Simulation summary

crystal; space group; method; remark; energy of formation [eV/atom]
Nb3P2; P4/mbm; DFT-LDA; doubtful: it includes the strain energy of another functional's geometry; -0.9
NiCu3Al3; R3m; PET-OMat-S (machine-learned potential); -; -0.2